MnGa2I2Br6 (C2/m); r2SCAN+U+rVV10; mean atomic volume: 33.6 A^3/atom